Calculated properties

Crystal	Case	Method	Remark	Desorption energy E_des of the volatile product [eV]
hydroxylated (101) face of α-cristobalite (SiO2) bearing 4.9 Q³ silanols per nm²	etch step (*O)3HfF + HF(g) + H2O(g) → (*O)2HfF2···*OH + H2O(g) (HF adding across the Hf-O back bond, with H2O as the proton's relay; Hf in place of the reacting Si atom), cell area 1.63 nm²	HSE06-D3(BJ)//r²SCAN+rVV10 with a ωB97M-V cluster correction	not checked against measurements; a better way to the gas may need less	0.80